{"compound": "rock-salt CaO", "space_group": "Fm3̄m", "system": "(001) surface plane, 7.2 Å thin film", "method": "HSE06@PBE", "conduction band minimum below the vacuum level [eV]": 1.06, "experiment": "CaO (Fm-3m): electron affinity = 0.8 eV (approximate)"}
{"compound": "SnGeS₄", "system": "two-dimensional (2D) nanosheet", "method": "HSE", "conduction band minimum below the vacuum level [eV]": 5.23}
{"compound": "GeSe", "system": "two-dimensional (2D) nanosheet", "method": "PW91", "conduction band minimum below the vacuum level [eV]": 3.48}
{"compound": "In₂GaAlN₄", "space_group": "P3m1", "system": "(112̄0) surface plane, 6.7 Å thin film", "method": "GGA-PBE", "conduction band minimum below the vacuum level [eV]": 4.46}
{"compound": "Ga₂Al₃P₂As₃", "space_group": "Imm2", "system": "(100) surface plane, 4.0 Å thin film", "method": "GGA-PBEsol", "conduction band minimum below the vacuum level [eV]": 3.87}
{"compound": "GeAsSe", "system": "Al substituting for Ge (site 2 of 2) in a sheet, 1 in 8", "method": "HSE03", "conduction band minimum below the vacuum level [eV]": 5.81}
{"compound": "SnGeO₄", "space_group": "Cmmm", "system": "(100) surface plane, 6.5 Å thin film", "method": "RPBE", "conduction band minimum below the vacuum level [eV]": 6.70}
{"compound": "zinc-blende GaP", "space_group": "F4̄3m", "system": "(110) surface plane, 7.8 Å thin film", "method": "GGA-PBE", "conduction band minimum below the vacuum level [eV]": 4.08, "experiment": "electron affinity = 3.45 eV (single crystal, (110) face, cleaved surface, approximate preliminary value, photoemission)"}